According to PET-OMat-S+D3(BJ) (machine-learned potential), SO3 (sulphur trioxide) in P21/c, monoclinic (+4.5% shear strain between [001] and [010]) has a total energy per atom referenced to zero strain of 0.730 meV per atom and a tangential stress of 0.309 GPa.